{"formula": "gas-phase reaction SrCp2 + NH3 → SrCp(NH2) + CpH", "xc": "transition-state theory on CCSD(T)//ωB97M-V", "remark": "not checked against measurements; the saddle lies below the separated products; the barrier from the reactants' complex may be much higher", "log10(k′/s⁻¹), with k′ the pseudo-first-order rate constant at 100 Pa co-reactant and 200 °C": -7.9, "log10(k′/s⁻¹), with k′ the pseudo-first-order rate constant at 100 Pa co-reactant and 300 °C": -5.4}
{"formula": "ZrSiO4", "sg": "I41/amd", "case": "F on O's site next to interstitial H, charge -1, spin 1/2, about C1 symmetry, nucleus: Si with 1 H at 1.46 Å, 3 O at 1.65 to 1.68 Å and 1 F at 1.96 Å, 3.63 Å from the atom with the most spin", "xc": "PBEsol on HSE06 geometries", "remark": "the isotropic part lacks core polarization", "isotropic hyperfine constant a(²⁹Si) [MHz]": -76.4, "²⁹Si anisotropic hyperfine parameter b (with A∥ = a + 2b) [MHz]": -1.81}
{"formula": "Pd_3/1T-SnS2 (monolayer)", "xc": "r2SCAN+rVV10", "remark": "this method missed its lab check; reactions weren't searched for, so a lower one may exist", "energy difference E(surface bonds broken) − E(lowest intact form) [eV]": -1.20}
{"formula": "amorphous Ga2O3", "case": "Ga atom (bonded to 4 O; 3.11 Å from the defect) at interstitial H (charge +1; as a hydroxyl; nearest metals Ga at 2.4 Å, Ga at 2.7 Å, Ga at 3.1 Å, Ga at 3.3 Å and Ga at 3.3 Å)", "xc": "LAK on r2SCAN geometries", "remark": "such values missed their lab check; a learned potential made the glass", "C_Q (e²qQ/h) of ⁷¹Ga [MHz]": -21.5}
{"formula": "H-terminated Si(110) (one H per surface Si atom)", "case": "band of the bend of SiH bonded to three Si (4 modes per cell) at the reacting site after the step Si-H* + SiMe3(NMe2) → Si-SiMe3* + HNMe2, A_cell = 1.3 nm²", "xc": "rev-vdW-DF2", "remark": "not checked against measurements; the product may have lower forms", "out-of-plane IR intensity per cell [km/mol]": 2.4}
{"formula": "AlF2I adsorbed on Al-terminated D023-ZrAl3(110)", "xc": "rev-vdW-DF2", "adsorption-induced change in zero-point energy [eV]": 0.01, "net QTAIM charge on the adsorbate [e]": -1.26, "adsorbate-induced work function change, one adsorbate per 1.47 nm² [eV]": 0.31, "highest adsorbate normal-mode frequency (harmonic approximation) [cm^-1]": 494}
{"formula": "sinoite (Si2N2O)", "case": "Sc substitutional on Si, charge 0, spin 1/2, about C1 symmetry, nucleus: Si with 1 O at 1.61 Å and 3 N at 1.71 to 1.75 Å, 1.75 Å from the atom with the most spin", "xc": "DD-PBE0 on HSE06 geometries", "remark": "the isotropic part lacks core polarization", "isotropic hyperfine constant a(²⁹Si) [MHz]": 28.3, "²⁹Si anisotropic hyperfine parameter b (with A∥ = a + 2b) [MHz]": 0.21}
{"formula": "indium gallium oxide (amorphous, 2 In per 1 Ga)", "case": "In atom (bonded to 6 O; 2.67 Å from the defect) at interstitial H (charge -1; as a hydroxyl; nearest metals Ga at 2.6 Å, In at 2.7 Å, In at 2.7 Å, In at 2.8 Å and Ga at 3.0 Å)", "xc": "HSE06 on r2SCAN geometries", "remark": "such values missed their lab check, which had only other elements; a learned potential made the glass; it may ionize in a larger cell; metals trap two of the electrons, and in HSE06 such forms are almost never as stable as charge +1", "indium-115 quadrupolar coupling C_Q [MHz]": -204}
{"formula": "H interstitial in amorphous In-Sn-O (In:Sn = 9:1)", "case": "153-atom cell, configuration 2, Fermi energy at the conduction band edge, ½H2 reference", "xc": "HSE", "remark": "a learned potential made the glass; not checked against measurements; the trap may ionise in a larger cell", "formation energy of a hydroxyl with two nearby trapped electrons at the most stable site in charge state -1 [eV]": 0.61}
{"formula": "aminated monoclinic HfO2(001), with 3.8 bridging NH2 and 3.8 bridging OH per nm²", "case": "C atom (bonded to 2 H, O and C) of intact adsorbed EtOH, coverage 0.95 per nm²", "xc": "r2SCAN+rVV10", "remark": "the surface is metastable, as it has a lower form", "smallest bonded C–H distance [Å]": 1.09, "max. C-H bond distance [Å]": 1.10, "C–O bond length [Å]": 1.43, "interatomic distance between bonded C atoms [Å]": 1.51, "height z (z = 0 at the top heavy atom of the adsorbate-free surface) [Å]": 2.1}
{"formula": "F diffusion toward the bulk at the W(110) surface", "case": "F coverage 10.5 nm⁻² (6 per cell), least strongly bound atom, lowest-energy subsurface site at depth ≤ 2.15 Å → lowest-energy site at depth 2.15–4.3 Å, others stay on the surface", "xc": "r2SCAN+rVV10 on rescaled rev-vdW-DF2 geometries", "remark": "not checked against measurements; the saddle leads to a state with another adatom moved; not the effective barrier, as the route passes a lower minimum that would trap the atom", "saddle-point energy relative to the initial site, ZPE not included [eV]": 1.99}
{"formula": "gas-phase dissociative electron attachment e⁻ + CrO2(OiPr)2 → CrO2(OiPr)⁻ + OiPr", "xc": "B2GP-PLYP-D3(BJ)//ωB97X-D3(BJ)", "remark": "not checked against measurements; the double hybrid and the other functionals disagree", "0 K thermochemical limit for the reaction [eV]": 2.37}